shorted metal-ferroelectric-metal structure of Pca2_1 Hf0.5Zr0.5O2(001) with W(110) as top and bottom electrodes, 4 cation layers, ordered cation arrangement, mismatch taken up by straining the bcc W, abrupt interfaces, no domain walls, P = 0 taken at cubic fluorite; r2SCAN+rVV10 (remark: not checked against measurements; rough, as the film has no bulk-like middle); out-of-plane polarisation at the film centre normalised to the bulk value: 113 %
shorted metal-ferroelectric-metal structure of Pca2_1 Hf0.5Zr0.5O2(111) with Ru(0001) as top and bottom electrodes, 6 cation planes thick, ordered alloy, hcp Ru strained to fit the film, abrupt single-domain model, polarization counted from cubic fluorite, with Y in place of all the outermost cations and 1/2 O removed for each outermost cation at its top interface, polarized toward the top interface; r2SCAN+rVV10 (remark: not checked against measurements); out-of-plane polarisation at the film centre normalised to the bulk value: 112 %
shorted metal-ferroelectric-metal structure of Pca2_1 Hf0.5Zr0.5O2(001) with Mo(110) as top and bottom electrodes, 8-cation-layer monodomain film, cation-ordered, biaxially strained by -1%, sharp interfaces, bcc Mo electrodes strained to the film lattice, P referenced to cubic fluorite; r2SCAN+rVV10 (remark: not checked against measurements); out-of-plane polarisation at the film centre normalised to the bulk value: 102 %
tetragonal PbTiO3(001) film (space group P4mm) between two short-circuited RuO2-terminated SrRuO3(001) electrodes, single-domain PbO-terminated slab at -2% biaxial misfit strain, 17 cation layers thick, cubic perovskite SrRuO3 constrained to the slab's in-plane lattice, abrupt contacts; r2SCAN+rVV10 (remark: not checked against measurements; carriers spilled into the film in r2SCAN+rVV10, so barriers and fields reflect a pinned band edge, not the interface); out-of-plane polarisation at the film centre normalised to the bulk value: 86 %
short-circuited NbN(111)/Al0.67Sc0.33N(0001)/NbN(111) capacitor with a wurtzite film and Nb-terminated electrodes, 8 cation layers thick, ordered alloy with minority cations in zigzag chains, rock-salt NbN strained to match the film, abrupt interfaces, single domain; r2SCAN+rVV10 (remark: not checked against measurements; the electrode is strained by up to 5.0%); out-of-plane polarisation at the film centre normalised to the bulk value: 96 %
short-circuited Pd/o-Hf0.5Zr0.5O2/Pd heterostructure (polar Pca2_1 phase, all layers (111)-oriented), idealized single-domain stack with sharp interfaces, ordered alloy film of 6 cation planes, its in-plane lattice imposed on cubic close-packed Pd, polarization taken as the change from cubic fluorite; r2SCAN+rVV10 (remark: not checked against measurements); out-of-plane polarisation at the film centre normalised to the bulk value: 94 %
wurtzite AlN(0001) thin film sandwiched between CoAl(110) electrodes under short-circuit conditions, 8-cation-plane slab, CoAl in the CsCl structure epitaxially strained to the slab, atomically abrupt contacts, no domain walls; r2SCAN+rVV10 (remark: not checked against measurements); out-of-plane polarisation at the film centre normalised to the bulk value: 101 %
shorted MIM structure with rhodium-terminated RhAl(001) plates and a (001)-oriented P4mm KNbO3 insulator, ferroelectric thickness 17 cation layers, NbO2 terminal planes, CsCl-structure RhAl contacts strained to match the film, ideally abrupt interfaces, one domain; r2SCAN+rVV10 (remark: not checked against measurements; the electrode is strained by up to 5.6%; carriers spilled into the film in r2SCAN+rVV10, so barriers and fields reflect a pinned band edge, not the interface); out-of-plane polarisation at the film centre normalised to the bulk value: 82 %
a shorted capacitor of wurtzite Al0.67Sc0.33N (0001) between Al(111) electrodes, 10 cation planes thick, ordered alloy with zigzag chains of the rarer cation, fcc Al strained to fit the film, abrupt single-domain model; r2SCAN+rVV10 (remark: not checked against measurements; an electrode reconstructed); out-of-plane polarisation at the film centre normalised to the bulk value: 101 %
polar Pca2_1 HfO2(001) slab between the N faces of two WN(0001) electrodes shorted together, 8 cation layers thick, NiAs-type WN strained to match the film, abrupt interfaces, single domain, polarization referenced to cubic fluorite; r2SCAN+rVV10 (remark: not checked against measurements; the electrode is strained by up to 6.7%; an electrode reconstructed); out-of-plane polarisation at the film centre normalised to the bulk value: 155 %
a shorted capacitor of polar (Pca21) ZrO2 (001) between Mo-ended MoN(0001) electrodes, 8 cation planes thick, NiAs-type MoN strained to fit the film, abrupt single-domain model, polarization counted from cubic fluorite; r2SCAN+rVV10 (remark: not checked against measurements; the electrode is strained by up to 7.6%); out-of-plane polarisation at the film centre normalised to the bulk value: 117 %
polar Pca2_1 Hf0.5Zr0.5O2(001) slab between the Ti faces of two TiN(111) electrodes shorted together, ordered-alloy film of 8 cation layers, rocksalt TiN strained to the film lattice, monodomain with sharp interfaces, P relative to cubic fluorite, 1/6 O added per outermost cation at the top interface, P directed toward the top electrode; r2SCAN+rVV10 (remark: not checked against measurements); out-of-plane polarisation at the film centre normalised to the bulk value: 97 %